{"formula": "polar orthorhombic (Pca21) HfO2 with Y on 6.25% of the cation sites and compensating vacancies on 1.56% of the O sites", "case": "(111) film at -1% biaxial strain, one quasi-random Hf30Y2O63 cell, lowest unconstrained path found for polarization reversal in 32 formula units", "xc": "HSE06 on r2SCAN+rVV10 geometries", "remark": "not checked against measurements", "switching barrier [meV per formula unit]": 31.6}
{"formula": "wurtzite GaN with Mg on 6.25% of the cation sites and Mo on 2.08% of the cation sites", "case": "stress-free, one quasi-random Ga44Mg3MoN48 cell, lowest unconstrained path found for polarization reversal in 48 formula units", "xc": "HSE06 on r2SCAN+rVV10 geometries", "remark": "not checked against measurements", "switching barrier [meV per formula unit]": 97.8}